* AlN [Fm-3m], +3.6% shear strain between [001] and [110]: PBEsol mean distance to the nearest neighbour 2.023 Å, shortest distance from N to its first shell of neighbours 2.023 Å, longest distance from N to its first shell of neighbours 2.023 Å
* MoReS4, sheet, +2.4% biaxial strain in its plane: PBE mean distance to the nearest neighbour 2.397 Å, height between the outermost atoms 3.126 Å, shortest distance from Mo to its first shell of neighbours 2.406 Å, longest distance from Mo to its first shell of neighbours 2.472 Å
* VWO₄ [I4̄m2, tetragonal]: r2SCAN mean distance to the nearest neighbour 1.935 Å, lattice constant a 3.870 Å, lattice constant c 8.265 Å, mean distance from the V site to its 6 nearest neighbours 1.974 Å
* Ga2Al2As3Bi [Pm], +3% biaxial strain in the (001) plane, other dimensions held: PBE mean distance to the nearest neighbour 2.562 Å, shortest distance from Ga to its first shell of neighbours 2.547 Å, longest distance from Ga to its first shell of neighbours 2.745 Å